DFT results

* Sn₂Ge₉Si (space group P3m1), Ga_Ge defect (site 7 of 9), 1 in 36: PBEsol (remark: doubtful) substitution energy 0.03 eV
* Cd₅HgSe₆ (space group Cm), As_Se defect (site 4 of 6), 1 in 18: HSE06 substitution energy 2.40 eV
* Y₂ZrRh₃ (space group P3̄m1), Sr_Y defect, 1 in 12: OFR2 (remark: doubtful: it includes the strain energy of another functional's geometry) substitution energy 1.60 eV
* L12 Pt3Sn (space group Pm-3m), Li substituting for Sn, 1 in 8: r2SCAN substitution energy -0.25 eV
* HfZr₃Ta₂N₆ (space group Cm), O_N defect (next to 2 Hf, 2 Ta and 2 Zr), 1 in 18: HSE06 (remark: doubtful: it includes the strain energy of another functional's geometry) substitution energy -1.10 eV
* Hf₂Si (space group I4/mcm), Cu_Hf defect, 1 in 16: PBEsol substitution energy 2.58 eV
* C (space group R3̄m), P_C defect (site 1 of 2), 1 in 64: HSE06 (remark: doubtful: it includes the strain energy of another functional's geometry) substitution energy 3.26 eV
* Na2ZnSn2S6 (space group Fdd2), Li substituting for Na, 1 in 8: r²SCAN+rVV10 substitution energy 0.13 eV